First-principles data

Si: the Si(001) surface with 1 Cl and 2 Ge added, structure 82f980 by r2SCAN -> energy relative to the starting structure -1.95 eV